DFT results

Calculations on an ordered monolayer of the alcohol C8H18O (R-OH → RO* + ½ H2, R = octyl) on bare (111)-oriented silver surface (packing density 5.56 molecules/nm², 2 per supercell) with BEEF-vdW on rev-vdW-DF2 geometries (remark: this kind of calculation missed its lab check; such changes were mostly too negative) yield a WF shift vs. uncoated substrate of -0.53 eV. Calculations on an ordered monolayer of the thiol C12H23F3S (R-SH → RS* + ½ H2, R = 12,12,12-trifluorododecyl) on bare (111)-oriented iridium surface (packing density 4.49 molecules/nm², 2 per supercell) with BEEF-vdW on rev-vdW-DF2 geometries (remark: this kind of calculation missed its lab check; such changes were mostly too negative) yield a WF shift vs. uncoated substrate of -0.11 eV. Calculations on an ordered monolayer of the amine C12H27N (R-NH2 → RNH2*, R = dodecyl) on clean rutile GeO2(110) (packing density 2.8 molecules/nm², 1 per supercell) with BEEF-vdW on rev-vdW-DF2 geometries (remark: this kind of calculation missed its lab check; sensitive to the slab's thickness; such changes were mostly too negative) yield a ΔΦ (vacuum level shift, no band bending) of -2.75 eV. Calculations on an ordered monolayer of the amine C6H7N (R-NH2 → RNH2*, R = phenyl) on clean rutile TiO2(110) (packing density 3.49 molecules/nm², 2 per supercell) with optB88-vdW on rev-vdW-DF2 geometries (remark: this kind of calculation missed its lab check; sensitive to the slab's thickness; such changes were mostly too negative) yield a ΔΦ (vacuum level shift, no band bending) of -1.85 eV. With r²SCAN+rVV10 on rev-vdW-DF2 geometries, we obtain for an ordered monolayer of the thiol C11H25NS (R-SH → RS* + H*, R = 11-aminoundecyl, H* on a surface anion) on bare (10-10) surface of GaN (packing density 3.04 molecules/nm², 1 per supercell) (remark: this kind of calculation missed its lab check; such changes were mostly too negative) a ΔΦ (vacuum level shift, no band bending) of -0.93 eV. Calculations on an ordered monolayer of the phosphonic acid C8H19O3P (R-PO(OH)2 → RPO3* + H2, R = octyl) on bare (110) surface of RuAl (packing density 3.19 molecules/nm², 2 per supercell) with rev-vdW-DF2 (remark: this kind of calculation missed its lab check; r2SCAN+rVV10's magnetism here may be an artefact; such changes were mostly too negative; the molecules pull a cation off the surface, and may etch it) yield a WF shift vs. uncoated substrate of -1.19 eV. With optB88-vdW on rev-vdW-DF2 geometries, we obtain for an ordered monolayer of the sulfonic acid C4H10O3S (R-SO3H → RSO3* + ½ H2, R = butyl) on bare (111)-oriented rhodium surface (packing density 4.02 molecules/nm², 1 per supercell) (remark: this kind of calculation missed its lab check; such changes were mostly too negative; noisy by about 0.05 eV) a WF shift vs. uncoated substrate of -2.67 eV. With r²SCAN+rVV10 on rev-vdW-DF2 geometries, we obtain for an ordered monolayer of the phosphonic acid C10H6F17O3P (R-PO(OH)2 → RPO3H* + ½ H2, R = 1H,1H,2H,2H-perfluorodecyl) on bare (0001)-oriented cobalt surface (packing density 3.81 molecules/nm², 2 per supercell) (remark: this kind of calculation missed its lab check; such changes were mostly too negative) a WF shift vs. uncoated substrate of -0.08 eV. Calculations on an ordered monolayer of C6H6O (R-OH → RO* + ½ H2, R = phenyl) on bare (111)-oriented aluminum surface (packing density 3.63 molecules/nm², 1 per supercell) with optB88-vdW on rev-vdW-DF2 geometries (remark: this kind of calculation missed its lab check; such changes were mostly too negative; noisy by about 0.05 eV; a thicker slab binds a little more weakly) yield a WF shift vs. uncoated substrate of 0.48 eV. With r²SCAN+rVV10 on rev-vdW-DF2 geometries, we obtain for an ordered monolayer of the silanetriol C11H26O4Si (O-H* + R-Si(OH)3 → O-Si(OH)2R* + H2O, R = 11-hydroxyundecyl) on (0001) face of 4H-SiC fully covered with OH, one on each surface Si atom (packing density 4.07 molecules/nm², 1 per supercell) (remark: this kind of calculation missed its lab check; on the hexagonally stacked one of this polytype's two terraces; such changes were mostly too negative; the silanes aren't cross-linked; the uncoated slab has two close forms, which differ in work function) a ΔΦ (vacuum level shift, no band bending) of 0.73 eV. Calculations on an ordered monolayer of the phosphonic acid C6H6F9O3P (R-PO(OH)2 → RPO3H* + H*, R = 1H,1H,2H,2H-perfluorohexyl, H* on a surface anion) on unmodified WO3(001) in the monoclinic phase (packing density 1.84 molecules/nm², 1 per supercell) with rev-vdW-DF2 (remark: this kind of calculation missed its lab check; such changes were mostly too negative; protons moved, so the layer isn't quite the equation's product) yield a ΔΦ (vacuum level shift, no band bending) of -0.48 eV. With r²SCAN+rVV10 on rev-vdW-DF2 geometries, we obtain for an ordered monolayer of the amine C10H6F17N (R-NH2 → RNH2*, R = 1H,1H,2H,2H-perfluorodecyl) on bare Ga2O3(010) in its β phase (packing density 1.46 molecules/nm², 1 per supercell) (remark: this kind of calculation missed its lab check; such changes were mostly too negative) a ΔΦ (vacuum level shift, no band bending) of -0.63 eV. With BEEF-vdW on rev-vdW-DF2 geometries, we obtain for an ordered monolayer of the alkyne C8H6 (R-C≡CH → RCC* + ½ H2, R = phenyl) on bare (111)-oriented platinum surface (packing density 3.75 molecules/nm², 1 per supercell) (remark: this kind of calculation missed its lab check; such changes were mostly too negative) a WF shift vs. uncoated substrate of -2.22 eV. Calculations on an ordered monolayer of the thiol C4H10S (R-SH → RS* + ½ H2, R = butyl) on bare (0001)-oriented titanium surface (packing density 3.85 molecules/nm², 2 per supercell) with BEEF-vdW on rev-vdW-DF2 geometries (remark: this kind of calculation missed its lab check; r2SCAN+rVV10's magnetism here may be an artefact; such changes were mostly too negative; without spin, though the layer may be magnetic) yield a WF shift vs. uncoated substrate of -1.55 eV. Calculations on an ordered monolayer of the alkyne C8H6 (R-C≡CH → RCC* + ½ H2, R = phenyl) on bare (111)-oriented nickel surface (packing density 3.85 molecules/nm², 2 per supercell) with optB88-vdW on rev-vdW-DF2 geometries (remark: this kind of calculation missed its lab check; such changes were mostly too negative; noisy by about 0.05 eV) yield a WF shift vs. uncoated substrate of -1.31 eV. Calculations on an ordered monolayer of the amine C12H27N (R-NH2 → RNH2*, R = dodecyl) on bare (10-10) surface of AlN (packing density 3.24 molecules/nm², 1 per supercell) with r²SCAN+rVV10 on rev-vdW-DF2 geometries (remark: this kind of calculation missed its lab check; such changes were mostly too negative; protons moved, so the layer isn't quite the equation's product) yield a ΔΦ (vacuum level shift, no band bending) of -0.33 eV. Calculations on an ordered monolayer of the phosphonic acid C8H19O3P (R-PO(OH)2 → RPO3* + H2, R = octyl) on bare (110)-oriented tantalum surface (packing density 5.21 molecules/nm², 2 per supercell) with r²SCAN+rVV10 on rev-vdW-DF2 geometries (remark: this kind of calculation missed its lab check; such changes were mostly too negative) yield a WF shift vs. uncoated substrate of -3.20 eV. With r²SCAN+rVV10 on rev-vdW-DF2 geometries, we obtain for an ordered monolayer of the phosphonic acid C11H25O4P (R-PO(OH)2 → RPO3H* + ½ H2, R = 11-hydroxyundecyl) on bare (111)-oriented gold surface (packing density 3.92 molecules/nm², 2 per supercell) (remark: this kind of calculation missed its lab check; such changes were mostly too negative; without the herringbone reconstruction) a WF shift vs. uncoated substrate of 0.28 eV. Calculations on an ordered monolayer of the thiol C6H6S (R-SH → RS* + H*, R = phenyl, H* on a surface anion) on bare tetragonal SrTiO3(001), SrO-ended (packing density 3.3 molecules/nm², 1 per supercell) with optB88-vdW on rev-vdW-DF2 geometries (remark: this kind of calculation missed its lab check; such changes were mostly too negative) yield a ΔΦ (vacuum level shift, no band bending) of 2.95 eV. Calculations on an ordered monolayer of the aminosilane C14H16F17NSi (O-H* + R-SiMe2(NMe2) → O-SiMe2R* + HNMe2, R = 1H,1H,2H,2H-perfluorodecyl) on hydroxylated wurtzite ZnO(0001), with 5.6 bridging OH per nm² (2.22 molecules per nm², 2 per cell) with rev-vdW-DF2 (remark: this kind of calculation missed its lab check; the polar slab has an unscreened field; such changes were mostly too negative) yield a ΔΦ (vacuum level shift, no band bending) of 1.30 eV. Calculations on an ordered monolayer of the alcohol C18H38O (R-OH → RO* + H*, R = octadecyl, H* on a surface anion) on clean rutile SnO2(110) (packing density 4.66 molecules/nm², 2 per supercell) with rev-vdW-DF2 (remark: this kind of calculation missed its lab check; sensitive to the slab's thickness; such changes were mostly too negative; protons moved, so the layer isn't quite the equation's product) yield a ΔΦ (vacuum level shift, no band bending) of -2.17 eV. Calculations on an ordered monolayer of the phosphonic acid C11H23O3P (R-PO(OH)2 → RPO3H* + ½ H2, R = undec-10-enyl) on bare Cu(100) (3.94 molecules per nm², 1 per cell) with BEEF-vdW on rev-vdW-DF2 geometries (remark: this kind of calculation missed its lab check; such changes were mostly too negative) yield a WF shift vs. uncoated substrate of -0.92 eV.